{"formula": "ordered RaTe0.8Se0.2", "sg": "I4/m, No. 87", "xc": "r²SCAN", "ρ [g/cm3]": 6.16, "energy above the convex hull of competing phases [meV atom⁻¹]": 11, "cohesion energy [eV/atom]": 3.94}
{"formula": "La2CoTiO6", "sg": "P21/c", "xc": "r2SCAN+U", "ρ [g/cm3]": 6.45, "energy above the convex hull of competing phases [meV atom⁻¹]": -31}
{"formula": "Ba3BiGaO3", "sg": "P6_3/m, No. 176", "xc": "r²SCAN", "ρ [g/cm3]": 6.11, "cohesion energy [eV/atom]": 4.62}
{"formula": "9R-barium manganese trioxide", "sg": "R-3m, No. 166", "xc": "r²SCAN", "ρ [g/cm3]": 6.19, "cohesion energy [eV/atom]": 5.38, "expt.": "BaMnO3 (β, hexagonal, P63/mmc): density 6.11 g/cm³ (X-ray density)"}
{"formula": "LiCa2Ag", "sg": "Fm-3m", "xc": "PBE", "ρ [g/cm3]": 2.96, "energy above the convex hull of competing phases [meV atom⁻¹]": 35, "cohesion energy [eV/atom]": 2.15, "Fermi-level density of states [per eV per atom]": 0.98}
{"formula": "Ba2Pd2Pb", "sg": "Fdd2, No. 43", "xc": "r²SCAN", "ρ [g/cm3]": 7.94, "energy above the convex hull of competing phases [meV atom⁻¹]": 27, "cohesion energy [eV/atom]": 3.70, "Fermi-level density of states [per eV per atom]": 0.08}
{"formula": "Li2InPS4", "sg": "I-42m, No. 121", "xc": "r²SCAN", "ρ [g/cm3]": 2.80, "energy above the convex hull of competing phases [meV atom⁻¹]": 152, "cohesion energy [eV/atom]": 3.43}
{"formula": "Au2TcCl6", "sg": "P-1", "xc": "r2SCAN+rVV10", "ρ [g/cm3]": 5.43, "energy above the convex hull of competing phases [meV atom⁻¹]": 61, "cohesion energy [eV/atom]": 3.12}